When a (10-10) slab of IrNi5 in P-62m (15.0 Å film) is calculated with HSE06 (remark: doubtful: it includes the strain energy of another functional's geometry), the E_surf is 1.37 J/m^2.
When a (001) slab of Cr3Co in Cmcm (6.0 Å film) is calculated with MEAM (force field), the E_surf is 1.92 J/m^2.
We ran LDA on a (11-20) slab of LiYbPb in P-6m2 (9.7 Å film) (remark: doubtful: it includes the strain energy of another functional's geometry) and found that its E_surf is 0.86 J/m^2.
When a (11-20) slab of NaIBr2 in P6_3/mmc (4.6 Å film) is calculated with HSE06, the E_surf is 0.05 J/m^2.
We ran PET-MAD-S 1.6 (machine-learned potential) on the (11-20) surface of K4MgCdSn2 in P-6m2 (10.4 Å film) and found that its E_surf is 0.34 J/m^2.
We ran r2SCAN on a (110) slab of Rh8Pt in I4/mmm (11.4 Å film) and found that its E_surf is 2.70 J/m^2.
When a (11-20) slab of Hf2CSb in R-3m (6.8 Å film) is calculated with PBEsol, the E_surf is 1.90 J/m^2.
When a (001) slab of Cs2AgF4 in I4/mmm (14.4 Å film) is calculated with PET-MAD-S 1.6 (machine-learned potential), the E_surf is 0.14 J/m^2.
We ran PET-MAD-S 1.6 (machine-learned potential) on a (110) slab of Fr2NaAlCl6 in Fm-3m (10.9 Å film) and found that its E_surf is 0.27 J/m^2.
We ran r2SCAN+SOC on a (010) slab of Cu2InSe2S in Cc (17.6 Å film) (remark: doubtful: it includes the strain energy of another functional's geometry) and found that its E_surf is 0.53 J/m^2.
When a (101) slab of MgS in P4_2/mnm (10.5 Å film) is calculated with LDA, the E_surf is 0.78 J/m^2.
We ran HSE06 on the (110) surface of RuNi4Al5 in P4/mmm (4.1 Å film) (remark: doubtful: it includes the strain energy of another functional's geometry) and found that its E_surf is 1.96 J/m^2.
When a (110) slab of TaWGe2Si2 in P4/mmm (4.6 Å film) is calculated with SevenNet-l3i5 (machine-learned potential), the E_surf is 1.01 J/m^2.
We ran HSE06 on the (010) surface of CuGeNO in Pmc21 (20.2 Å film) and found that its E_surf is 1.42 J/m^2.
When a (010) slab of MgCu2SnSe4 in Pmn2_1 (14.0 Å film) is calculated with PET-OMat-S (machine-learned potential), the E_surf is 0.48 J/m^2.
We ran r2SCAN+rVV10 on a (110) slab of Ta8Cr in I4/mmm (20.6 Å film) and found that its E_surf is 2.84 J/m^2.
When a (100) slab of Cd3Zn2S2Te3 in Imm2 (8.6 Å film) is calculated with PET-OMAD-S (machine-learned potential), the E_surf is 0.28 J/m^2.
When a (100) slab of Ta2NbGa2 in P4/mbm (13.7 Å film) is calculated with WC (remark: doubtful: it includes the strain energy of another functional's geometry), the E_surf is 2.92 J/m^2.
We ran HSE12s on a (101) slab of SrY4In5 in P4/mmm (11.1 Å film) (remark: doubtful: it includes the strain energy of another functional's geometry) and found that its E_surf is 1.05 J/m^2.
We ran PET-OMat-S (machine-learned potential) on the (101) surface of U2SbN2 in I4/mmm (7.3 Å film) and found that its E_surf is 1.12 J/m^2.
We ran PET-MAD-S 1.6 (machine-learned potential) on the (11-20) surface of MoSiC2 in R3m (7.7 Å film) and found that its E_surf is 2.08 J/m^2.
When a (100) slab of TiPt8 in I4/mmm (12.4 Å film) is calculated with HSE06 (remark: doubtful: it includes the strain energy of another functional's geometry), the E_surf is 2.31 J/m^2.
When the (10-10) surface of Sc3Ru2PdIn3 in P-62m (19.8 Å film) is calculated with HSE06 (remark: doubtful: it includes the strain energy of another functional's geometry), the E_surf is 1.37 J/m^2.
We ran r2SCAN+SOC on the (100) surface of BaBiS2F in P4/nmm (6.3 Å film) (remark: doubtful: this method may have relaxed the cell to another structure than the given one) and found that its E_surf is 0.63 J/m^2.